Q: What does r2SCAN+rVV10 give for LiYSe2 in P3m1?
A: The formation energy is -1.93 eV/atom.

Task: estimate the r2SCAN meta-GGA result for YbNiN in P42/mmc.
Answer: formation energy -0.96 eV/atom